DFT results

Task: estimate the B3LYP-D4/C-PCM result for TS2 for Si–O bond cleavage in Si(OSiH3)2F-OSiH3 (SiO2 cluster model) by aqueous OH⁻ (3 further explicit waters, etchant at 1 mol/L, associative path; at this point: Si-O breaks).
Answer: Si-O distance (bond to the leaving group) 2.433 Å and magnitude of the imaginary frequency 140 cm-1

Q: What does B3LYP-D4/C-PCM give for the third intermediate in the aqueous cleavage of the Si-O bond of SiF3-OSi(OH)3 (a cluster model of SiO2) by HO2⁻ (keeping its O-O bond) (3 further explicit waters, etchant at 1 mol/L, associative path; at this point: adduct)?
A: The Si-O distance (bond to the leaving group) is 1.705 Å.

Task: estimate the ωB97X-D3(BJ) result for the gas-phase reaction Si(CH3)3(OCH3) + cyclo[OSiH2OSiH2OSiH2OSiH2] → Si(CH3)3(OSiH2OSiH2OSiH2OSiH2OCH3) (second reactant: a molecular model of a siloxane ring of four Si; surface modeled: silica).
Answer: Si-O distance (reacting bond in the first reactant) 1.66 Å, Si-O Mayer bond order (reacting bond in the first reactant) 1.12, Hirshfeld charge on the Si in the first reactant 0.43 e, Si-O distance (reacting bond in the second reactant) 1.63 Å, Si-O Mayer bond order (reacting bond in the second reactant) 1.12 and Hirshfeld charge on the Si at the reaction site in the second reactant 0.5 e

Task: estimate the B3LYP-D4/C-PCM result for the first transition state in the aqueous cleavage of the Si-O bond of Si(OH)2F-OSi(OH)3 (a cluster model of SiO2) by F⁻ with NH4⁺ (3 further explicit waters, etchant at 1 mol/L, its parts already together, associative path; at this point: Si-F forms).
Answer: Si-O distance (bond to the leaving group) 1.618 Å, magnitude of the imaginary frequency 177 cm-1, Si-F distance (forming bond) 2.322 Å and angle between the forming bond and the bond to the leaving group 84 degrees

Q: What does B3LYP-D4/C-PCM give for the third intermediate in the aqueous cleavage of the Si-O bond of SiF3-OB(OH)3⁻ (a cluster model of borosilicate glass) by HF2⁻ (3 further explicit waters, etchant at 1 mol/L, associative path; at this point: adduct) (remark: continuum solvation is poor at so high a charge)?
A: The Si-O distance (bond to the leaving group) is 1.894 Å.

Q: What does ωB97X-D3(BJ) give for the reactant complex of the gas-phase reaction Si(CH3)3(OCH3) + Si(OH)3(Si(OH)3) → Si(CH3)3(Si(OH)3) + Si(OH)3(OCH3) (singlet; second reactant: a molecular model of an oxygen vacancy, which is an Si-Si bond; surface modeled: silica)?
A: The Si-O distance (bond that the reaction forms) is 3.79 Å and the Si-O Mayer bond order (bond that the reaction forms) is 0.00.

Q: What does B3LYP-D4/C-PCM give for the first intermediate in the cleavage of the Si–O bond of the SiO2 cluster model SiF3-OSiF3 by HF in aqueous solution (3 further explicit waters, etchant at 1 mol/L, associative path; at this point: adduct)?
A: The Si-O distance (bond to the leaving group) is 1.669 Å.

Q: What does B3LYP-D4/C-PCM give for the second intermediate in the aqueous cleavage of the Si-O bond of Si(OH)3-OSiH3 (a cluster model of SiO2) by water (helped by acetic acid) (3 further explicit waters, etchant at 1 mol/L, associative path; at this point: adduct)?
A: The Si-O distance (bond to the leaving group) is 1.774 Å.

Task: estimate the B3LYP-D4/C-PCM result for the third transition state in the aqueous cleavage of the Si-O bond of SiF2-O in the ring SiF2O(SiH2O)2 (a cluster model of strained SiO2) by F⁻ (3 further explicit waters, etchant at 1 mol/L, associative path; at this point: Si-O breaks and 3 H transfers).
Answer: Si-O distance (bond to the leaving group) 1.850 Å and magnitude of the imaginary frequency 551 cm-1

Q: What does B3LYP-D4/C-PCM give for the first transition state in the aqueous cleavage of the Si-O bond of Si(OH)2-O in the ring Si(OH)2O(Si(OH)2O)3 (a cluster model of SiO2) by HF (3 further explicit waters, etchant at 1 mol/L, associative path; at this point: Si-F forms and H transfer)?
A: The Si-O distance (bond to the leaving group) is 1.638 Å, the magnitude of the imaginary frequency is 193 cm-1, the Si-F distance (forming bond) is 2.203 Å and the angle between the forming bond and the bond to the leaving group is 84 degrees.

Q: What does ωB97X-D3(BJ) give for the transition-state structure for vapor-phase formation of Si(CH3)3(OSiH3) and CH3OH from Si(CH3)3(OCH3) and SiH3OH (singlet path; second reactant: a molecular model of a lone silanol, in its smallest model; surface modeled: silica)?
A: The Si-O distance (breaking bond) is 1.88 Å, the Si-O Mayer bond order (breaking bond) is 0.68, the H-O distance (breaking bond) is 1.38 Å, the H-O Mayer bond order (breaking bond) is 0.25, the Si-O distance (forming bond) is 2.03 Å and the Si-O Mayer bond order (forming bond) is 0.55.

Task: estimate the ωB97X-D3(BJ) result for the reactant complex of the gas-phase ligand exchange Si(OCH3)4 + AlH3 → SiH(OCH3)3 + AlH2(CH3O) (singlet).
Answer: Si-O distance (bond that the reaction breaks) 1.68 Å, Si-O Mayer bond order (bond that the reaction breaks) 0.94, Al-H distance (bond that the reaction breaks) 1.60 Å, Al-H Mayer bond order (bond that the reaction breaks) 0.93, Si-H distance (bond that the reaction forms) 3.11 Å and Si-H Mayer bond order (bond that the reaction forms) 0.03

Task: estimate the B3LYP-D4/C-PCM result for the second transition state in the aqueous cleavage of the Si-O bond of Si(OH)3-OPO(OH)2 (a cluster model of phosphosilicate glass) by water (3 further explicit waters, in pure water, associative path; at this point: H transfer).
Answer: Si-O distance (bond to the leaving group) 1.815 Å and magnitude of the imaginary frequency 559 cm-1

Q: What does B3LYP-D4/C-PCM give for the first intermediate in the cleavage of the Si–O bond of the SiO2 cluster model SiF3-OSi(OH)2F by OH⁻ in water (3 further explicit waters, etchant at 1 mol/L, associative path; at this point: adduct)?
A: The Si-O distance (bond to the leaving group) is 1.624 Å.

Q: What does B3LYP-D4/C-PCM give for the first intermediate in the aqueous cleavage of the Si-O bond of Si(OSi(OH)3)2F-OSi(OH)3 (a cluster model of SiO2) by HF (3 further explicit waters, etchant at 1 mol/L, associative path; at this point: adduct)?
A: The Si-O distance (bond to the leaving group) is 1.673 Å.

Task: estimate the B3LYP-D4/C-PCM result for the first transition state in the aqueous cleavage of the Si-O bond of SiF3-OSi(OH)F2 (a cluster model of SiO2) by HF (3 further explicit waters, etchant at 1 mol/L, associative path; at this point: Si-F forms and H transfer).
Answer: Si-O distance (bond to the leaving group) 1.601 Å, magnitude of the imaginary frequency 140 cm-1, Si-F distance (forming bond) 2.409 Å and angle between the forming bond and the bond to the leaving group 80 degrees